First-principles data

Crystal & Space group & System & Method & Remark & Result \\
\hline
MgPbSSe & P-6m2 & (11-20) surface, 6.0 Å film & SCAN+rVV10 & - & ionization energy 5.1 eV \\
CaMgAuIn & No. 36 & - & PBEsol & - & lowest optical phonon frequency at Γ (imaginary shown as negative) 61.80 1/cm \\
SnGeSe4 & No. 15 & atomically thin sheet, 1 ML & rVV10 & - & cleavage energy E_cl 0.4 J m⁻² \\
Ti4FeNi & - & (110) film, about 8 Å thick, with Cu for the outermost Fe & r2SCAN & - & DOS within ~0.2 eV of E_F 0.949 states/eV per atom \\
V2CuGa & No. 11 & - & r2SCAN & - & volume per atom 13 A^3/atom \\
LiAgAl2S4 & No. 121 & neutral sulfur vacancy, 40-atom supercell, referenced to the pure elements & MACE-MPA-0 (machine-learned potential) & - & formation enthalpy 3.1 eV \\
alpha-BiSeO3Cl & - & aluminum substituting for selenium, 1 out of 4 & r²SCAN+D3(BJ) & - & net spin magnetization integrated over the cell 1 μ_B; maximum spin magnetic moment on a single atom 0.279 μ_B \\
Mn3Fe3PtNi & No. 99 & vanadium substituting for manganese (next to 4 Fe, 4 Mn and 4 Ni), 1 out of 12 & r2SCAN & doubtful & DOS within ~0.4 eV of E_F 0.599 states/eV per atom; spin polarization near the Fermi level -59.96 %; net spin magnetization integrated over the cell 51.74 μ_B; maximum spin magnetic moment on a single atom 3.807 μ_B \\
6R-TaS2 & - & chromium substituting for tantalum (site 1 of 2), 1 out of 8 & r²SCAN+rVV10 & doubtful & DOS within ~0.4 eV of E_F 0.385 states/eV per atom; net spin magnetization integrated over the cell 4.11 μ_B \\
orthorhombic perovskite YScO3 & - & niobium substituting for yttrium, 25% Nb-doped & HSE06 & - & a-axis lattice constant 5.654 Å; unit cell dimension b 7.948 Å; unit cell dimension c 5.361 Å; mean distance between the dopant and its 6 nearest neighbours 2.220 Å; volume change per atom -1.230 % \\
2H-NbSe2 & P63/mmc & Ca substituting for Nb, 1 in 8 & r²SCAN+D3(BJ) & - & a-axis lattice constant 3.525 Å; unit cell dimension c 12.79 Å; mean distance between the dopant and its 6 nearest neighbours 2.775 Å; volume change per atom 3.088 % \\
RbZn2BO3Br2 & No. 155 & gallium substituting for zinc, 1 out of 8 & HSE06 & - & ΔE_sub 1.6 eV \\
MgIrRhAl & F-43m & neutral Mg vacancy, 32-atom cell, from the pure elements & r2SCAN & doubtful & formation enthalpy 3.0 eV \\
Sr2SbBr & No. 166 & tin substituting for antimony, 1 out of 7 & M05-2X & - & net spin magnetization integrated over the cell 1 μ_B; maximum spin magnetic moment on a single atom 0.334 μ_B \\
AuAsO3 & No. 12 & neutral gold-on-arsenic antisite, 30-atom supercell, referenced to the pure elements & SevenNet-l3i5 (machine-learned potential) & - & formation enthalpy 4.2 eV \\
MgCdZn6O8 & No. 156 & neutral zinc vacancy (site 2 of 2), 32-atom host supercell & SCAN+rVV10 & - & net spin magnetization integrated over the cell 1.998 μ_B; maximum spin magnetic moment on a single atom 0.454 μ_B \\
Hf3CuGa3 & No. 12 & - & SCAN+rVV10 & doubtful: it includes the strain energy of another functional's geometry & ΔE_f -0.6 eV per atom \\
Pt3In2 & P63/mmc & Be substituting for Pt, 1 in 24 & r2SCAN & - & DOS within ~0.4 eV of E_F 0.235 states/eV per atom \\
NbCu2 & P63/mmc & (10-10) surface, 12.5 Å film & r²SCAN+SOC & - & work function 4.2 eV \\
Ru2Co2NiAl5 & - & (11-20) film, about 8 Å thick (on the ordered crystal's own axes), with Ga for the outermost Al & HISS & - & DOS within ~0.2 eV of E_F 0.315 states/eV per atom \\
BaCaSi & Pnma & - & HSE06 & - & computed band gap E_g 0.7 eV \\
Ni2B & Fm-3m & (111) surface, 8.3 Å film & r2SCAN & - & γ_surf 1.9 J m⁻² \\
Sc2Pd3Sn2 & No. 160 & (11-20)-oriented surface, 11.3-Å-thick slab & PET-OMat-S (machine-learned potential) & - & γ_surf 1.1 J m⁻² \\
RuNi2Al3 & No. 123 & - & PET-OMat-S (machine-learned potential) & - & elastic stiffness c44 106.0 GPa; Voigt-Reuss-Hill Poisson ratio ν_VRH 0.271; polycrystalline P-wave velocity 6.604 km/s; aggregate shear-wave velocity V_S 3.701 km/s; Debye temperature Θ_D from the average sound velocity 527.1 K \\
TaW4Mo & P21/m & neutral W vacancy (next to 3 Mo and 5 W), 24-atom cell, from the pure elements & r2SCAN & - & formation enthalpy 4.7 eV \\
ScRh2Si & I4/mmm & - & SCAN+rVV10 & - & DOS within ~0.4 eV of E_F 0.287 states/eV per atom \\
Ca2Pd3 & No. 127 & (100)-oriented surface, 10.5-Å-thick slab & r²SCAN+rVV10+SOC & - & DOS within ~0.2 eV of E_F 0.367 states/eV per atom \\
Ti4ZnGa11 & No. 99 & niobium substituting for titanium (site 3 of 4), 12.5% Nb-doped & PBEsol & - & DOS within ~0.4 eV of E_F 0.304 states/eV per atom \\
γ-TeO2 & P212121 & P substituting for O (next to 1 Te), 6.25% P & r2SCAN & - & a-axis lattice constant 4.502 Å; unit cell dimension b 4.992 Å; unit cell dimension c 8.964 Å; mean distance between the dopant and the closest atom 2.448 Å; volume change per atom 5.890 % \\
HfVS4 & No. 164 & neutral hafnium-on-vanadium antisite, 36-atom supercell, referenced to the pure elements & MACE-MPA-0 (machine-learned potential) & doubtful: it includes the strain energy of another functional's geometry & formation enthalpy -2.6 eV \\
Y6P3TeSe2 & No. 2 & - & MS0 & - & DOS within ~0.4 eV of E_F 0.314 states/eV per atom \\
Mn2RuZnN & No. 123 & - & r2SCAN & - & a-axis lattice constant 3.892 Å; unit cell dimension c 4.046 Å \\